rev-vdW-DF2 predicts that the reaction CpH* → (Cp)* + H* on Ni/Si-terminated NiSi(010) (axes b < a < c) (remark: not checked against measurements) has a ΔE_rxn (species adsorbed separately) of 0.05 eV.
rev-vdW-DF2 gives the reaction Si(CH3)2(OC(CF3)(CHC(CF3)(O)))* → hfac* + Si(CH3)2* on Ru(0001) (hfac: hexafluoroacetylacetonate) (remark: not checked against measurements) a ΔE_rxn (species adsorbed separately) of 0.08 eV.
rev-vdW-DF2//r2SCAN+rVV10 gives the reaction Mo(MeCp)(CO)2(NO) → O* + C8H7MoNO2* (Mo(MeCp)(CO)2(NO) = dicarbonyl(methylcyclopentadienyl)(nitrosyl)molybdenum) at a full inhibitor layer of (dimethylamino)trimethylsilane (bound by SiMe3(NMe2) → SiC5H14N* + ½ H2; 2.0 per nm²), less one molecule per cell, on Mo (110), bare (1.54 nm² cell) (remark: not checked against measurements) an energy of the adsorbed products relative to the separated reactants of -8.94 eV.
optB88-vdW//rev-vdW-DF2 gives the surface reaction NH_ad → H_ad + N_ad on Rh(111) in the presence of 7.9 coadsorbed NH per nm² (1.01 nm² cell) (remark: not checked against measurements) a ΔE_rxn (species adsorbed separately) of 0.35 eV.
r2SCAN+rVV10 predicts that the reaction [C6H6N]* + MoCl5 → Cl* + [C6H6N]MoCl4 at a full inhibitor layer of aniline (bound by aniline + OH* → C6H6N* + H2O; 2.7 per nm²) on amorphous MoO3 with 4.1 OH per nm² (a model of molybdenum's native oxide) (1.46 nm² cell) (remark: not checked against measurements; a structure isn't fully relaxed; one patch of a glass that a learned potential made) has an overall reaction energy, separated reactants to separated products of 0.20 eV.
ωB97M-V//r2SCAN+rVV10 gives the reaction C6H11O* + H2 → C6H12O + H* at a full inhibitor layer of 3-hexyne (bound by hexyne + H* → C6H11*; 2.5 per nm²) on a-HfO2 with a surface OH coverage of 6.7 per nm² (1.19 nm² cell) (remark: r2SCAN+rVV10 missed its lab check on layers' densities and losses; one patch of a glass that a learned potential made; the reference surface relaxed to a lower form) an energy of the adsorbed products relative to the separated reactants of 1.11 eV, an overall reaction energy, separated reactants to separated products of 2.22 eV and a gaseous product desorption energy of 1.11 eV.
ωB97M-V//r2SCAN+rVV10 predicts that the reaction C5H15N2Si* + H* → CH4 + C4H12N2Si* at a full inhibitor layer of tris(dimethylamino)(methyl)silane (bound by SiMe(NMe2)3 + H* → SiC5H15N2* + C2H7N; 1.4 per nm²) on a-SiO2 with a surface OH coverage of 4.1 per nm² (1.45 nm² cell) (remark: r2SCAN+rVV10 missed its lab check on layers' densities and losses; one patch of a glass that a learned potential made; the slab has a lower form) has an energy change of reaction, with the products still adsorbed of -0.29 eV, a reaction energy ΔE, products fully separated of -0.12 eV and a gaseous product desorption energy of 0.18 eV.
r2SCAN+rVV10//rev-vdW-DF2 gives CH2N(a) → HCN(a) + H(a) on the Al-terminated (110) face of Al3Ti (remark: not checked against measurements) a ΔE_rxn (species adsorbed separately) of 0.74 eV.